CaMgS2 in R-3m by r2SCAN+rVV10 → shear modulus 47 GPa, E-modulus 115 GPa
monazite-type LaAsO4, (010)-oriented surface by r²SCAN → surface formation energy 0.6 J/m^2
AuHf in P4/nmm, No. 129 by r²SCAN → shear modulus 67 GPa, E-modulus 175 GPa
InCsSb in C2/m, No. 12 by r2SCAN+rVV10 → magnetization M 0.0 μB/atom
Al2ZnRu3Ti6 in I4/mmm, No. 139, (116)-oriented surface by r²SCAN → surface formation energy 1.8 J/m^2
Ni2Mg7CaO10 in C2/m, No. 12 by r²SCAN → ΔHf -2.6 eV atom⁻¹
GdSb8B7F64 in Cm, No. 8 by r2SCAN+rVV10 → calculated density 3.70 g/cm^3, E_hull (compound itself excluded from the hull) 49 meV/atom, energy of cohesion 4.30 eV atom⁻¹
Al7GaLa7PbO24 in P1, No. 1, (111)-oriented surface by r²SCAN → surface formation energy 1.6 J/m^2
MoMgBiLiO6 in Pnma, No. 62 by r²SCAN → shear modulus 20 GPa, E-modulus 53 GPa
Cu2CaSiSe4 in I-42m, No. 121 by r2SCAN+rVV10 → ΔHf -0.8 eV atom⁻¹
Cu2Ba3NaSe3F3 in Pmmn, No. 59 by HSE → calculated bandgap 2.7 eV
KAsF6 in R-3 by HSE → calculated Eg (direct) 8.15 eV